First-principles data

Calculations on antiperovskite Ca3PN (#62) (at 300 K) with r2SCAN yield a lattice contribution to the thermal conductivity of 3.3 W m-1 K-1, a κ_L (isotopically pure) of 3.3 W m-1 K-1, a lattice contribution to the thermal conductivity with 100 nm grains of 2.6 W m-1 K-1, a phononic thermal diffusivity of 1.9 mm²/s, a heat capacity at constant volume (C_v) of 1.77 MJ/(m³ K) and a heat-capacity-weighted relative anharmonic linewidth (% of phonon frequency) of 2.6.
Calculations on trigonal La6Al2GeS14 (#143) (at 300 K) with r2SCAN yield a lattice contribution to the thermal conductivity of 1.6 W m-1 K-1, a κ_L (isotopically pure) of 1.6 W m-1 K-1, a lattice contribution to the thermal conductivity with 100 nm grains of 1.1 W m-1 K-1, a phononic thermal diffusivity of 0.97 mm²/s, a heat capacity at constant volume (C_v) of 1.59 MJ/(m³ K) and a heat-capacity-weighted relative anharmonic linewidth (% of phonon frequency) of 2.8.
Calculations on trigonal LaHfNbO6 (lanthanum hafnium niobium oxide) (#163) (at 300 K) with r2SCAN yield a lattice thermal conductivity along the a axis of 3.7 W m-1 K-1, a LTC along the b-axis of 3.7 W m-1 K-1 and a lattice thermal conductivity along [001] of 3.0 W m-1 K-1.
With r2SCAN, we obtain for triclinic Ba3Si2B6O16 (#2) (at 300 K) a lattice thermal conductivity along the a axis of 4.5 W m-1 K-1, a LTC along the b-axis of 2.0 W m-1 K-1 and a lattice thermal conductivity along [001] of 4.0 W m-1 K-1.
With r2SCAN, we obtain for monoclinic Sr4Cu2O7 (strontium copper oxide) (#14) (at 300 K) a lattice thermal conductivity along the a axis of 4.5 W m-1 K-1, a LTC along the b-axis of 3.5 W m-1 K-1 and a lattice thermal conductivity along [001] of 3.8 W m-1 K-1.
With r2SCAN+U, we obtain for trigonal InCrTeO6 (#163) (at 300 K) a lattice thermal conductivity along the a axis of 19 W m-1 K-1, a LTC along the b-axis of 19 W m-1 K-1 and a lattice thermal conductivity along [001] of 15 W m-1 K-1.
With r2SCAN, we obtain for orthorhombic Y2Se2S (#63) (at 300 K) a lattice contribution to the thermal conductivity of 2.6 W m-1 K-1, a κ_L (isotopically pure) of 2.6 W m-1 K-1, a lattice contribution to the thermal conductivity with 100 nm grains of 2.0 W m-1 K-1, a phononic thermal diffusivity of 1.6 mm²/s, a heat capacity at constant volume (C_v) of 1.58 MJ/(m³ K) and a heat-capacity-weighted relative anharmonic linewidth (% of phonon frequency) of 1.9.
With r2SCAN, we obtain for orthorhombic Ca2ZnAs2 (calcium zinc arsenide) (#36) (at 600 K) a lattice thermal conductivity along the a axis of 1.8 W m-1 K-1, a LTC along the b-axis of 0.91 W m-1 K-1 and a lattice thermal conductivity along [001] of 1.2 W m-1 K-1.
Calculations on monoclinic strontium cobalt tungstate (#14) (at 600 K) with r2SCAN+U yield a lattice contribution to the thermal conductivity of 2.0 W m-1 K-1, a κ_L (isotopically pure) of 2.0 W m-1 K-1, a lattice contribution to the thermal conductivity with 100 nm grains of 1.8 W m-1 K-1, a phononic thermal diffusivity of 0.64 mm²/s, a heat capacity at constant volume (C_v) of 3.11 MJ/(m³ K) and a heat-capacity-weighted relative anharmonic linewidth (% of phonon frequency) of 6.1.
Calculations on cuspidine-type Gd4Ga2O9 (at 300 K) with r2SCAN yield a lattice thermal conductivity along the a axis of 2.8 W m-1 K-1, a LTC along the b-axis of 2.6 W m-1 K-1 and a lattice thermal conductivity along [001] of 2.3 W m-1 K-1.
Calculations on rhombohedral potassium lanthanum sulfide (#166) (at 600 K) with r2SCAN+rVV10 yield a lattice thermal conductivity along the a axis of 2.4 W m-1 K-1, a LTC along the b-axis of 2.4 W m-1 K-1 and a lattice thermal conductivity along [001] of 1.1 W m-1 K-1.
Calculations on rhombohedral Ni2ScSbO6 (#146) (at 300 K) with r2SCAN+U yield a lattice thermal conductivity along the a axis of 14 W m-1 K-1, a LTC along the b-axis of 14 W m-1 K-1 and a lattice thermal conductivity along [001] of 15 W m-1 K-1.
Calculations on cubic La3Sc5O12 (lanthanum scandium oxide) (#230) (at 600 K) with r2SCAN yield a lattice contribution to the thermal conductivity of 2.3 W m-1 K-1, a κ_L (isotopically pure) of 2.3 W m-1 K-1, a lattice contribution to the thermal conductivity with 100 nm grains of 1.9 W m-1 K-1, a phononic thermal diffusivity of 0.85 mm²/s, a heat capacity at constant volume (C_v) of 2.73 MJ/(m³ K) and a heat-capacity-weighted relative anharmonic linewidth (% of phonon frequency) of 5.3.
Calculations on monoclinic Y7ScO12 (yttrium scandium oxide) (#15) (at 600 K) with r2SCAN yield a lattice thermal conductivity along the a axis of 4.8 W m-1 K-1, a LTC along the b-axis of 4.8 W m-1 K-1 and a lattice thermal conductivity along [001] of 4.9 W m-1 K-1.
Calculations on Sn3Se2S2 (C2/m) (at 600 K) with r2SCAN+rVV10 yield a lattice contribution to the thermal conductivity of 1.0 W m-1 K-1, a κ_L (isotopically pure) of 1.0 W m-1 K-1, a lattice contribution to the thermal conductivity with 100 nm grains of 0.88 W m-1 K-1, a phononic thermal diffusivity of 0.70 mm²/s, a heat capacity at constant volume (C_v) of 1.47 MJ/(m³ K) and a heat-capacity-weighted relative anharmonic linewidth (% of phonon frequency) of 4.7.
Calculations on rhombohedral BiI3 (R-3) (at 300 K) with r2SCAN+rVV10 yield a lattice thermal conductivity along the a axis of 0.61 W m-1 K-1, a LTC along the b-axis of 0.61 W m-1 K-1 and a lattice thermal conductivity along [001] of 0.31 W m-1 K-1.